* SiHCl₃ on Ir(111) precovered with 0.25 ML O in fcc sites, (2×2) cell, associative (non-dissociative) adsorption at 0.98 nm⁻²: rev-vdW-DF2 (remark: partly dissociated, with a bond stretched by over 18%; at best metastable, as a reacted form is lower in r2SCAN+rVV10) shortest bond from adsorbate Si to surface Ir 2.36 Å
* SiH₂SiH₂ adspecies on the Si-terminated (011) surface of IrSi (cell axes b < a < c): rev-vdW-DF2 (remark: an adsorbate has partly split; a pose with a barely broken bond is lower; some starts fell apart, so it may be short-lived) shortest bond from adsorbate Si to surface Ir 2.39 Å, shortest bond from adsorbate Si to surface Si 2.28 Å, longest Si-H bond length within the adsorbate 1.52 Å, Si-Si bond length within the adsorbate 2.77 Å